Simulation summary

| Compound | System | Functional | Remark | Initial-state contribution to the Ga 1s binding energy shift from the average over Ga atoms in the defect-free film [eV] | Initial-state ΔBE(Ga 1s) vs. the same atom without the defect [eV] |
|---|---|---|---|---|---|
| amorphous InGaZnO4 (cooled at 270 K/ps) | Ga atom (neighbours O at 1.87, 1.88 and 1.91 Å; H at 1.52 Å; nearest metal Ga at 2.89 Å; 1.52 Å from the defect) at interstitial H (charge -1; as H on metal; nearest metals Ga at 1.5 Å, Zn at 2.5 Å, In at 2.6 Å, Zn at 2.9 Å and In at 3.3 Å) | r2SCAN meta-GGA | not checked against measurements; a learned potential made the glass; usually not the lowest form at this charge; without the cell's charged background, about 0.2 eV higher per unit of positive charge; with the core hole its sign may differ | 0.01 | -0.08 |